[r2SCAN] amorphous phase of InGaZnO₄ (270 K/ps quench), 24 Ga atoms, defect-free, melt-quenched sample 4 (remark: such values missed their lab check; a learned potential made the glass): mean abs(C_Q) of Ga-71 over all sites = 15.3 MHz, average absolute ⁷¹Ga NQCC (C_Q) across the 12 sites bonded to 4 O atoms = 15.5 MHz, average absolute ⁷¹Ga NQCC (C_Q) across the 11 sites bonded to 5 O atoms = 14.1 MHz